We ran DFT-r2SCAN on Fe3MnS4 in P-43m, No. 215 and found that its nearest neighbours (Mn–S) is 2.29 Å and its nearest neighbours (Fe–S) is 2.33 Å.
When Ta8Ba20O39 in C2, No. 5 is calculated with DFT-r2SCAN, the nearest neighbours (Ta–O) is 1.89 Å and the nearest neighbours (Ba–O) is 2.53 Å.
When La3Pt2Al9 in Immm is calculated with DFT-r2SCAN, the nearest neighbours (Pt–Al) is 2.53 Å, the nearest neighbours (Al–Al) is 2.70 Å and the nearest neighbours (La–Al) is 3.22 Å.
When MoTi3 in Fm-3m, No. 225 is calculated with DFT-r2SCAN, the nearest neighbours (Ti–Mo) is 2.78 Å and the nearest neighbours (Ti–Ti) is 2.78 Å.
We ran DFT-r2SCAN on AgCa2Si3 in Fmmm, No. 69 and found that its nearest neighbours (Si–Si) is 2.32 Å, its nearest neighbours (Ag–Si) is 2.45 Å, its nearest neighbours (Ca–Si) is 3.16 Å and its nearest neighbours (Ca–Ag) is 3.23 Å.
We ran DFT-r2SCAN on Sc6Sb3AsSe2 in C2/m, No. 12 and found that its nearest neighbours (Sc–As) is 2.74 Å, its nearest neighbours (Sc–Se) is 2.80 Å and its nearest neighbours (Sc–Sb) is 2.88 Å.
When TiMnCuS4 in Imma, No. 74 is calculated with DFT-r2SCAN, the nearest neighbours (Cu–S) is 2.25 Å, the nearest neighbours (Ti–S) is 2.42 Å and the nearest neighbours (Mn–S) is 2.43 Å.
When Rh5GaS8 in F-43m, No. 216 is calculated with DFT-r2SCAN, the nearest neighbours (Rh–S) is 2.32 Å and the nearest neighbours (Ga–S) is 2.33 Å.
We ran r2SCAN+rVV10 on PdAu2Sb6 in P-31m and found that its nearest neighbours (Pd–Sb) is 2.73 Å and its nearest neighbours (Au–Sb) is 2.77 Å.
When SrY2IrO6 in P21/c is calculated with DFT-r2SCAN, the nearest neighbours (Ir–O) is 1.97 Å, the nearest neighbours (Y–O) is 2.23 Å and the nearest neighbours (Sr–O) is 2.32 Å.
We ran DFT-r2SCAN on Pt5Pd in P4/mmm, No. 123 and found that its nearest neighbours (Pd–Pt) is 2.78 Å and its nearest neighbours (Pt–Pt) is 2.78 Å.
We ran DFT-r2SCAN on Ni5Fe2Cr in I4/mmm, No. 139 and found that its nearest neighbours (Cr–Fe) is 2.51 Å, its nearest neighbours (Fe–Ni) is 2.51 Å and its nearest neighbours (Ni–Ni) is 2.51 Å.
When H2I3 in Fdd2, No. 43 is calculated with r2SCAN+rVV10, the nearest neighbours (H–H) is 0.75 Å and the nearest neighbours (I–I) is 2.97 Å.
We ran DFT-r2SCAN on CuTmLa2S5 in Cmc21, No. 36 and found that its nearest neighbours (Cu–S) is 2.27 Å, its nearest neighbours (Tm–S) is 2.64 Å and its nearest neighbours (La–S) is 2.91 Å.
We ran DFT-r2SCAN on SrAg2ZrF8 in Pmmm and found that its nearest neighbours (Zr–F) is 2.06 Å, its nearest neighbours (Sr–F) is 2.40 Å and its nearest neighbours (Ag–F) is 2.41 Å.
We ran DFT-r2SCAN on Al9Zn3S16 in R3m, No. 160 and found that its nearest neighbours (Al–S) is 2.29 Å and its nearest neighbours (Zn–S) is 2.32 Å.